compound; system; method; remark; Ru 3d5/2 core-level shift with respect to the substrate line [eV]
bare (110) face of RuAl; "surface Ru atom (bonded to H, 6 Al and 4 Ru, and to 2 C of the adsorbate; 0.2 Å above the adsorbate-free surface's top heavy atom; one of 2 alike) beside reacted GaEt3 (split into C2H5Ga (on Al and Ru) and 2 × C2H5 (on Ru)), coverage 1.00 per nm²"; RPBE ΔSCF on r2SCAN+rVV10 geometries; "its lab check passed, but had no case like this; other products may be lower"; 0.45